Simulation summary

Q: What does WC give for Ag_Cd (next to 3 S and 3 Se) in Cd4Mg2S3Se3 (P-3m1) (doped with 25% silver) (remark: doubtful)?
A: The DOS within ~0.4 eV of E_F is 0.312 states/eV per atom.

Task: estimate the SevenNet-0 (machine-learned potential) result for Vac_Ru× in face-centered cubic ruthenium (vs. pure elements, 27 atoms/cell).
Answer: formation enthalpy 1.95 eV

Q: What does PET-OMAD-S (machine-learned potential) give for ordered Zr0.25Ti1.75N(010) surface (Amm2) (7.0 Å thick layer)?
A: The surface formation energy is 2.21 J/m2.

Q: What does r²SCAN give for Vac_Si× (site 2 of 3) in ordered Ge0.4Si0.6 (C2/m) (30-site supercell)?
A: The average displacement of first-nearest-neighbor atoms away from the defect site is -0.564 Å and the largest displacement magnitude among host-lattice atoms is 2.197 Å.

Task: estimate the r²SCAN result for Sb substituting for Ir in RuIrO4 (P-421m) (1 in 4).
Answer: DOS within ~0.4 eV of E_F 0.435 states/eV per atom

Task: estimate the vdW-DF result for Ta2ZnS4 (P-3m1) (remark: doubtful).
Answer: DOS within ~0.4 eV of E_F 0.156 states/eV per atom

Q: What does PBEsol give for TiTaNbC3 (P3m1)?
A: The compression modulus is 309 GPa.

Q: What does PBEsol give for IGZO(11-20) surface (R3m) (5.0 Å thick layer)?
A: The average distance from each atom to its closest neighbor is 1.935 Å, the z_max − z_min of the slab's atomic positions is 3.554 Å and the shortest interatomic distance d_min is 1.841 Å.

Task: estimate the HSE06 result for GeO2 (P63/mmc).
Answer: calculated energy gap 4.93 eV
Experimentally, GeO2 (amorphous) has an optical gap of 5.63 eV.

Q: What does r²SCAN give for Ag5CuSn2 (Pmm2) (remark: doubtful: it includes the strain energy of another functional's geometry)?
A: The heat of formation is 0.06 eV atom⁻¹.

Q: What does PBE give for cubic silver(I) oxide(111) surface (Pn-3m) (11.1 Å thick layer)?
A: The calculated energy gap is 0.35 eV.
As measured, bulk Ag2O (Pn-3m) has a band gap of 1.2 eV (approximate value).

Task: estimate the PBEsol result for anti-ThCr2Si2-type La2BiO2 (remark: doubtful).
Answer: DOS within ~0.2 eV of E_F 0.156 states/eV per atom

Task: estimate the PBEsol result for MnNiCo2Pd12 (I4/mmm).
Answer: mass per unit volume 11.32 g/cc, average distance from each atom to its closest neighbor 2.663 Å, a-axis length 5.378 Å, c-axis lattice parameter 15.30 Å, average distance from Mn to its 12 nearest neighbors 2.706 Å and average distance from Ni to its 12 nearest neighbors 2.699 Å

Q: What does PBE+D3(BJ) give for Ga2Al4As3Sb3 (Pm)?
A: The heat of formation is -0.19 eV atom⁻¹.

Q: What does optB88-vdW give for S_Se in 1T-platinum diselenide (P-3m1) (1/18 substitution) (remark: doubtful: it includes the strain energy of another functional's geometry)?
A: The energy of substitution is -0.23 eV.

Task: estimate the rSCAN result for ordered Cs0.75K0.25F (Pm-3m).
Answer: conduction-band effective mass 0.46 m_0